r²SCAN+rVV10 predicts that ZnIn₂Te₂S₂ (P1) has a DOS-weighted average of E − E_VBM over occupied Te 5s states of -10.69 eV, a Te 5p electron count per atom (filled states) of 4.5, a DOS-weighted average of E − E_VBM over occupied Te 5p states of -2.11 eV, a S 3p electron count per atom (filled states) of 4.8 and a DOS-weighted average of E − E_VBM over occupied S 3p states of -2.89 eV. r²SCAN+U+rVV10 gives MnGa2Br4Cl4 (C2/m) a DOS-weighted average of E − E_VBM over occupied Br 4p states of -1.30 eV, a Cl 3p electron count per atom (filled states) of 5.4 and a DOS-weighted average of E − E_VBM over occupied Cl 3p states of -2.40 eV. r²SCAN+rVV10 predicts that TlNb₂PS₁₀ (Pc) has a DOS-weighted average of E − E_VBM over occupied S 3p states of -3.66 eV. r²SCAN+rVV10 gives AgSnSbTe₃ (P2₁/m) a DOS-weighted average of E − E_VBM over occupied Sb 5s states of -8.97 eV, a Sb 5p electron count per atom (filled states) of 2.8, a Te 5s electron count per atom (filled states) of 1.8, a DOS-weighted average of E − E_VBM over occupied Te 5s states of -11.18 eV, a Te 5p electron count per atom (filled states) of 4.4 and a DOS-weighted average of E − E_VBM over occupied Te 5p states of -2.65 eV. r²SCAN+rVV10 gives the rubidium cerium mercury telluride RbCeHgTe₃ (Cmcm) a DOS-weighted average of E − E_VBM over occupied Hg 5d states of -7.46 eV, a Te 5s electron count per atom (filled states) of 1.8, a DOS-weighted average of E − E_VBM over occupied Te 5s states of -10.94 eV, a Te 5p electron count per atom (filled states) of 4.7 and a DOS-weighted average of E − E_VBM over occupied Te 5p states of -2.17 eV. r²SCAN+U+rVV10 predicts that the lithium manganese tin bromide Li₂MnSnBr₆ (R3) has a DOS-weighted average of E − E_VBM over occupied Br 4p states of -2.44 eV. r²SCAN+U+rVV10 predicts that CsMoH₂Cl₈ (P1̄) has a DOS-weighted average of E − E_VBM over occupied Cl 3p states of -1.94 eV. r²SCAN+rVV10 predicts that Rb₂NaCmBr₆ (Fm3̄m) has a DOS-weighted average of E − E_VBM over occupied Br 4p states of -1.26 eV. r²SCAN+rVV10 gives Tl4Y3US8 (R-3m) a DOS-weighted average of E − E_VBM over occupied U 5f states of -0.42 eV, a S 3p electron count per atom (filled states) of 4.7 and a DOS-weighted average of E − E_VBM over occupied S 3p states of -3.84 eV. r²SCAN+U predicts that the cesium neptunium chloride CsNpCl₆ (R3̄m) has a DOS-weighted average of E − E_VBM over occupied Cl 3p states of -1.47 eV. r²SCAN+rVV10 gives Cs₅Am₂S₄AtCl₈ (Immm) a DOS-weighted average of E − E_VBM over occupied S 3p states of -2.90 eV, an At 6p electron count per atom (filled states) of 5.7, a DOS-weighted average of E − E_VBM over occupied At 6p states of -0.38 eV, a Cl 3p electron count per atom (filled states) of 5.5 and a DOS-weighted average of E − E_VBM over occupied Cl 3p states of -2.11 eV. r²SCAN+rVV10 predicts that Na2AgAcCl6 (R3) has a DOS-weighted average of E − E_VBM over occupied Cl 3p states of -2.17 eV. DFT (r2SCAN) gives the barium yttrium silver sulfide Ba₂YAg₅S₆ (C2/m) a DOS-weighted average of E − E_VBM over occupied S 3p states of -2.65 eV. r²SCAN+rVV10 predicts that ordered Cs₀.₅Rb₀.₅EuSb (P4mm) has a DOS-weighted average of E − E_VBM over occupied Eu 4f states of -0.09 eV, a Sb 5s electron count per atom (filled states) of 1.6, a DOS-weighted average of E − E_VBM over occupied Sb 5s states of -8.62 eV, a Sb 5p electron count per atom (filled states) of 4.2 and a DOS-weighted average of E − E_VBM over occupied Sb 5p states of -1.76 eV. r²SCAN+rVV10 gives the thallium telluride Tl₂Te₃ (C2/c) a DOS-weighted average of E − E_VBM over occupied Te 5p states of -2.27 eV. r²SCAN+rVV10 predicts that Ga₃PTe₃ (Cm) has a DOS-weighted average of E − E_VBM over occupied Te 5s states of -11.67 eV, a Te 5p electron count per atom (filled states) of 4.2 and a DOS-weighted average of E − E_VBM over occupied Te 5p states of -3.30 eV.